First-principles data

Task: estimate the DFT-r2SCAN result for Hf2 Nb2 Pd1 (I4/mmm).
Answer: real relative permittivity (n² − k²) at 633 nm -3.6 and imaginary part of the dielectric constant at a wavelength of 633 nm 26